According to r2SCAN, for the best-conducting or the mean polarisation, Zr₆S (space group F222, no. 22) (wavelength: 633, thickness: 10) has a lowest plasmon energy (best-conducting or mean polarization) of 17.72 eV. At the r2SCAN meta-GGA level, Fe₂CoNi (space group Fm3̄m, no. 225) shows a magnetic moment of 2.21 μB per atom.